| Crystal | Symmetry | Case | Functional | Remark | Result |
|---|---|---|---|---|---|
| Mg in fcc Cu (at the Σ5 (001) twist GB) | - | dopant on Cu site, 1.56 dopant atoms/nm² | r2SCAN + Landauer transport | this method missed its lab check on pure metals' clean boundaries; may not be converged | change in specific resistance relative to the clean grain boundary 0.012 fΩ m²; Sharvin-corrected specific resistance 0.170 fΩ m²; mean reflection coefficient for electrons 15.8 %; area-normalised Landauer conductance, G/A 0.9316 ×10¹⁵ S/m² |
| alpha-quartz SiO2 | P3221, No. 154 | complex formed by S at the O position and a missing O atom, lowest-energy state along the hop path | HSE06 | a rival form or path lies close; not checked against measurements | algebraically smallest eigenvalue of Pij, the elastic dipole tensor, in the 0 charge state (positive if the crystal expands) -8.1 eV; intermediate eigenvalue of the elastic dipole tensor in charge state 0 (positive for lattice expansion) 1.4 eV; largest principal value of the elastic dipole tensor in charge state 0 (positive for lattice expansion) 11.3 eV |